DFT results

With r2SCAN+rVV10, we obtain for K3C4S in P3m1 a cell volume per atom of 24 Å³ per atom. With r2SCAN+rVV10, we obtain for orthorhombic CsRbMgHg₂Te₄ in Ima2 a cell volume per atom of 37 Å³ per atom. Experiment gives GeS (Pnma) a refractive index of 3.267 (at 589 nm). Calculations on orthorhombic GeS in Cmcm with an independent-particle absorption spectrum (r2SCAN+D4, shifted to HSE06's gap) yield a calculated absorption onset offset E_onset − Eg of 0.26 eV, a birefringence at 589 nm of 0.180 and an index of refraction at 589 nm of 2.59. With G₀W₀@r2SCAN, we obtain for tetragonal NaBa₂Nb₄O₁₂ in P4/mmm a G0W0 band narrowing at the Fermi level (r2SCAN starting point) of 2 %, a r2SCAN+G0W0 occupied QP bandwidth of 0.43 eV and a G0W0 quasiparticle weight at the Fermi level (r2SCAN starting point) of 0.64. With r2SCAN, we obtain for tolbachite (CuCl2) in C2/m a maximum zone-center phonon frequency without the nonanalytic correction of 312 cm⁻¹, a fraction of the total IR intensity in the strongest line of 68 %, a maximum IR mode intensity of 170 km/mol per formula unit, a total IR intensity per unit volume of 3.68 km/mol per Å³ and a strongest IR peak wavenumber of 282 cm⁻¹. Calculations on monoclinic Tl₂PbO₂ in Cm with rev-vdW-DF2 yield a cell volume per atom of 21 Å³ per atom. With HSE06, we obtain for rhombohedral CuBe₄N₃ in R3̄m a calculated smallest direct gap of 2.24 eV. Calculations on monoclinic CaGa₂O₄ in P2/m with HSE06 yield a calculated smallest direct gap of 5.26 eV and a calculated E_gap with SO coupling of 4.93 eV.